compound	system	method	remark	peak total electron-impact ionization cross section [Å²]	electron energy at the peak of the ionization cross section [eV]
gaseous Pd(allyl)F	name: (allyl)fluoropalladium	binary-encounter-Bethe (BEB) theory on G0W0 levels//ωB97X-D3(BJ)	not checked against measurements	15.2	84